Computed values

At the DFT-r2SCAN level, GaZnDy (space group Pnma, No. 62) (remark: 4f moments left out) shows a largest atomic moment of 0.04 μB, a magnetisation of 0.02 T and a size of the spin polarisation at Fermi level of 10 %.
According to r2SCAN+rVV10, the (110) surface of InGaGeAs2 (space group Imm2) has a surface energy of 0.87 J/m².